Simulation summary

With optB88-vdW//rev-vdW-DF2, we obtain for the reaction Ru(EtCp)2* + O* → Ru(EtCp)* + cyclo[C(CH2CH3)CHCH(O)CHCH]* on Ru(10-11) (remark: this method puts whole depositions too far uphill) a reaction energy relative to isolated adsorbed species, without coadsorbate interactions of -1.84 eV.
With RPBE//rev-vdW-DF2, we obtain for the reaction CH2CHCH(CH2)O* → CH2CHCHCH2* + O* on Ir(100) (remark: not checked against measurements) a reaction energy relative to isolated adsorbed species, without coadsorbate interactions of -0.67 eV.
Calculations on the reaction Rh(EtCp)(chd)* → Rh(chd)* + (EtCp)* on Rh(100) (chd: 1,3-cyclohexadiene) with rev-vdW-DF2 (remark: this method puts whole depositions too far uphill) yield a reaction energy relative to isolated adsorbed species, without coadsorbate interactions of -2.87 eV.
With optB88-vdW//rev-vdW-DF2, we obtain for CH3C(C)CH2* → CH3C(C)CH* + H* on Al/Ru-terminated RuAl(110) (remark: not checked against measurements) a reaction energy relative to isolated adsorbed species, without coadsorbate interactions of 0.03 eV.
Calculations on the reaction SiCl3I* → SiCl2I* + Cl* on Si/Ti-terminated C54-TiSi2(131) (axes a < b < c) with r2SCAN+rVV10//rev-vdW-DF2 (remark: not checked against measurements; an adsorbate has partly split) yield a reaction energy relative to isolated adsorbed species, without coadsorbate interactions of -1.57 eV.
With RPBE//rev-vdW-DF2, we obtain for the reaction AlH(CH3)2* → AlH(CH3)* + CH3* on Al/Ni-terminated NiAl(110) precovered with 1.2 iPr-dad per nm² (1.64 nm² cell, iPr-dad: 1,4-diisopropyl-1,4-diazabutadiene) (remark: this method puts whole depositions too far uphill) a reaction energy relative to isolated adsorbed species, without coadsorbate interactions of 0.54 eV.
With optB88-vdW//rev-vdW-DF2, we obtain for the reaction Al(CH3)3I* → Al(CH3)2I* + CH3* on Al-terminated D0₂₃-ZrAl3(110) (remark: this method puts whole depositions too far uphill; an adsorbate has partly split) a reaction energy relative to isolated adsorbed species, without coadsorbate interactions of -0.31 eV.
With rev-vdW-DF2, we obtain for the NH* + O* → OH* + N* step on the Hf/N-terminated (100) facet of HfN (remark: not checked against measurements) a reaction energy relative to isolated adsorbed species, without coadsorbate interactions of 0.76 eV.
With ωB97M-V//r2SCAN+rVV10, we obtain for the reaction O-VO(OiPr)2* → O-VHO(OiPr)* + Me2C=O (β-hydride elimination; following O-H* + VO(OiPr)3 → O-VO(OiPr)2* + iPrOH; the grafted V is bonded to one O of the surface) on α-cristobalite SiO2(101) with 4.9 single silanols per nm² (1.63 nm² cell) (remark: not checked against measurements) a reaction energy with products at infinite separation of 2.36 eV, a reaction energy including product desorption, at the best site found of 2.14 eV, a pre-desorption reaction energy (to adsorbed products) of 1.53 eV and a desorption energy E_des (gaseous product) of 0.83 eV.
With r2SCAN+rVV10, we obtain for the etch step (*Si)GeH2Cl + H(g) → *Si• + GeH3Cl(g) (H• breaking the last Ge-Si back bond, from the Ge side) on Si(111), with one H on each top Si atom (1.15 nm² cell) (remark: not checked against measurements) a reaction energy ΔE_r (free reactants → free products) of -0.76 eV, a reaction energy ΔE_r (free reactants to adsorbed products, desorption excluded) of -1.00 eV and a desorption energy E_des of the volatile product of 0.24 eV.
With RPBE//r2SCAN+rVV10, we obtain for the etch step (*Ge)2GeF2 + F2(g) → (*Ge)GeF3 + *GeF (F2 breaking the Ge-Ge back bond; once the site has reacted with 1 HF) on H-terminated Ge(111) (one H per surface Ge atom) (in-plane cell area of 1.25 nm²) (remark: not checked against measurements) a reaction energy from separated reactants to product at the most favorable site found of -5.11 eV.
With RPBE//r2SCAN+rVV10, we obtain for the reaction AlMe3 → AlMe2* + Me* (dissociative adsorption) on monolayer MoS2, with one top S in 16 missing (surface supercell of 1.40 nm²) (remark: not checked against measurements; the path was followed in a higher electronic state) a reaction energy with the separated reactants as the zero of energy, to the product of 2.20 eV.
With RPBE//rev-vdW-DF2, we obtain for the reaction CH3C(C)(CH2)NH2* → CH3C(CH2)NH2* + C* on Pt(111) (remark: not checked against measurements) a reaction energy relative to isolated adsorbed species, without coadsorbate interactions of -0.36 eV.
Calculations on the reaction NH* + O* → OH* + N* on Al/Cu-terminated η2-CuAl(001) (axes b < c < a) with rev-vdW-DF2 (remark: not checked against measurements) yield a reaction energy relative to isolated adsorbed species, without coadsorbate interactions of 0.57 eV.
With RPBE//rev-vdW-DF2, we obtain for Si(CH3)2(CHCH2)* → Si(CH3)2* + CH2CH* on the Al/Cu-terminated θ-CuAl2(101) surface (remark: not checked against measurements) a reaction energy relative to isolated adsorbed species, without coadsorbate interactions of -0.02 eV.
Calculations on the reaction NH3* + O* → NH2* + OH* on Al-terminated Ni2Al3(10-11) with RPBE//rev-vdW-DF2 (remark: not checked against measurements) yield a reaction energy relative to isolated adsorbed species, without coadsorbate interactions of -0.28 eV.